Simulation summary

Q: What does SevenNet-l3i5 (machine-learned potential) give for MgZnSi2P3N in P1?
A: The V/N is 17.6 Å³/atom.

Q: What does PBE give for a (10-10) film of Al (about 7 Å thick)?
A: The near-Fermi-level density of states (DOS, window half-width ≈ 0.2 eV) is 0.444 states/eV per atom.

Task: estimate the r2SCAN result for the (100) AlCu surface in C2/m, #12 (7.6 Å slab).
Answer: surface energy per unit area 1.41 J m-2

Task: estimate the PBE result for Sr2HfRuO6 in I4/m.
Answer: near-Fermi-level density of states (DOS, window half-width ≈ 0.4 eV) 0.282 states/eV per atom, spin polarization ratio near the Fermi energy -71.87 % and max. atomic spin moment m_s 1.242 Bohr magnetons

Q: What does PBE give for the (100) facet of Pt2Si (diplatinum silicide) in I4/mmm, #139 (9.8 Å slab)?
A: The near-Fermi-level density of states (DOS, window half-width ≈ 0.2 eV) is 0.420 states/eV per atom.

Task: estimate the HSE06 result for the (001) facet of TiSiO4 (titanium orthosilicate) in P2_1, #4 (4.8 Å slab).
Answer: electron affinity 4.96 eV

Task: estimate the MACE-MPA-0 (machine-learned potential) result for a neutral Pb vacancy in rock-salt PbTe in Fm-3m (32-atom cell, Te-rich).
Answer: formation energy E_f 0.79 eV

Q: What does optB86b-vdW give for a neutral Mn antisite on the Ta site (site 2 of 2) in Ta4MnS8 in P6_3/mmc, #194 (cell size N_atoms = 26)?
A: The near-Fermi-level density of states (DOS, window half-width ≈ 0.4 eV) is 0.282 states/eV per atom, the spin polarization ratio near the Fermi energy is 28.02 %, the total magnetization of the cell is 8.901 Bohr magnetons and the max. atomic spin moment m_s is 3.896 Bohr magnetons.

Task: estimate the LDA result for a substitutional Te impurity at the Se site (site 2 of 3) in Ge5S7Se3 in P3m1, #156 (1 of 12 replaced) (remark: doubtful: it includes the strain energy of another functional's geometry).
Answer: substitution energy E_sub 0.40 eV

Q: What does r2SCAN+D3(BJ)-ATM give for a neutral Al vacancy (5-fold site) in Al2O3 in R3m (35-atom cell, O-rich)?
A: The formation energy E_f is 4.09 eV.

Task: estimate the SCAN result for Nb2AsP in Imm2, #44.
Answer: near-Fermi-level density of states (DOS, window half-width ≈ 0.4 eV) 0.236 states/eV per atom

Q: What does r2SCAN give for a substitutional Sc impurity at the Ti site in AlB2-type titanium diboride (1 of 8 replaced)?
A: The substitution energy E_sub is 0.70 eV.